DFT results

DFT (PBEsol) run on Rh2CoPtAl4 (R-3m, no. 166), -2% biaxial strain in the (0001) plane finished: lattice strain Δd/d0 of the (0001) planes = 1.575 %